First-principles data

r²SCAN predicts that N diffusing along a symmetric Σ5 (210)[001] tilt boundary in BCC tungsten (remark: this method missed its lab check) has a segregation energy from its most stable site in bulk W (negative if bound) of -2.94 eV.